DFT results

When Ga₄NiCo₂Ir (#166) is calculated with r²SCAN, the bulk modulus is 183 GPa.